Calculated properties

## MgCd3SeTe3 (Pm)
hybrid DFT (HSE06) results
computed bandgap: 1.51 eV

## monoclinic Nb1 Pd4 Ta1 (C2/m)
revTPSS results
computed bandgap: 0.00 eV

## tetragonal Al1 Hf1 Pd2 Sr1 (I-4m2)
hybrid DFT (HSE06) results
computed bandgap: 0.00 eV

## orthorhombic O1 S3 Y4 (Cmmm)
DFT (LDA) results
computed bandgap: 0.00 eV

## CsBiS2 (R3m)
hybrid DFT (HSE06) results
computed bandgap: 1.84 eV
experiment: CsBiS2 (β, CsSbS2 type, P21/c): band gap 1.43 eV

## monoclinic Cd1 Mg1 Se2 (Cm), P = 1 GPa
hybrid DFT (HSE06) results
computed bandgap: 2.49 eV

## NiWO4 (P2/c), -2% biaxial strain in the (001) plane
DFT (r2SCAN) results
remark: not the ground state
computed bandgap: 1.52 eV
experiment: unstrained NiWO4 (wolframite, P2/c): band gap 2.97 eV

## orthorhombic Ge1 Hf1 O8 Sn2 (Imm2)
hybrid DFT (HSE06) results
computed bandgap: 3.55 eV

## Cs3SO4F (P-43m)
DSH results
computed bandgap: 9.01 eV

## rhombohedral Ag2 Cl6 Na1 Sc1 (R-3), under uniaxial strain of +2% in the [1-100] direction
DD-r2SCANH results
computed bandgap: 6.01 eV

## tetragonal Ir1 Pt1 Si1 (P4/nmm)
HISS+SOC results
computed bandgap: 0.00 eV

## Ta3V2 (Fmmm)
HSE12 results
computed bandgap: 0.00 eV